[PBEsol] Mn3Al3SiGe2 in Aem2: energy difference ΔE with respect to the Fmm2 ordered configuration = -2.041 meV atom⁻¹
[LDA] SnHgAg₂S₂Se₂ in C2, no. 5 (remark: doubtful: it includes the strain energy of another functional's geometry): energy difference ΔE with respect to the Fmm2 ordered configuration = 0.213 meV atom⁻¹
[LDA] SnCs₂BrCl₃I₂ in Cm, no. 8 (remark: doubtful: it includes the strain energy of another functional's geometry): energy difference ΔE with respect to the Fmm2 ordered configuration = 5.927 meV atom⁻¹